Calculated properties

Calculations on RbSnBr3 (Pnma) with rev-vdW-DF2 yield a heat of formation of -1.24 eV per atom.
With r2SCAN meta-GGA, we obtain for RbSr2Nb3O10 (P4/mmm) a heat of formation of -3.06 eV per atom.
With r²SCAN+rVV10, we obtain for Sr2Hf7O16 (R-3) a heat of formation of -3.80 eV per atom.
Calculations on CuAu-I ordered InGaAs2 (P-4m2) with r2SCAN meta-GGA yield a heat of formation of -0.40 eV per atom.
Calculations on YZr2Ga (Cmcm) with r²SCAN+rVV10 yield a heat of formation of -0.36 eV per atom.
Calculations on 1T-VS2 (P-3m1) with r²SCAN+rVV10 yield a heat of formation of -1.04 eV per atom.
With r²SCAN+rVV10, we obtain for Ag2HgSnSe3S (Cm) a heat of formation of -0.27 eV per atom.
Calculations on Ca3Ru2O7 (Cmc2_1) with r2SCAN meta-GGA yield a heat of formation of -2.26 eV per atom.